MoSe2, nanosheet, biaxially strained in plane by +3% / DFT (PBE) / ionization energy 5.40 eV
Ge2SiP3, nanosheet / DFT (PBE) / ionization energy 5.72 eV
GeBi2Te4, sheet / DFT (PBEsol) / ionization energy 5.16 eV
SnSb2Te4, sheet, +0.75% biaxial strain in its plane / DFT (PBE) / ionization energy 4.98 eV
BiInSb4Te9, sheet, -1.6% biaxial strain in its plane / DFT (PBEsol) (remark: doubtful: the k-points may have missed a band edge, or a crossing of bands) / ionization energy 4.93 eV
Sn3SSe3Te2, nanosheet / r²SCAN+rVV10 (remark: doubtful) / ionization energy 5.81 eV
CdZnCl4, nanosheet / DFT (r2SCAN) / ionization energy 8.33 eV
BiSb3Se2Te4, nanosheet, ε_xx = +1%, other strain components zero, x ∥ shortest lattice vector / DFT (PBEsol) / ionization energy 5.12 eV